Formula & Method & Shortest adsorbate-to-substrate C–Ir bond distance [Å] & Longest carbon-carbon bond length in the adsorbate [Å] \\
\hline
CCHCHC(C)CHC_ads on iridium (111) & rev-vdW-DF2 & 2.00 & 1.49 \\